reaction HI* → H* + I* on Mo(110) precovered with 2.3 (Cp) per nm², in-plane cell area 1.75 nm²
functional: rev-vdW-DF2
remark: this method missed its lab check on clean surfaces' barriers; the saddle is mainly another motion than the bond's breaking
activation energy (E_a) relative to the adsorbed reactant state: 0.05 eV
activation barrier for the back reaction starting from separately adsorbed products: 2.59 eV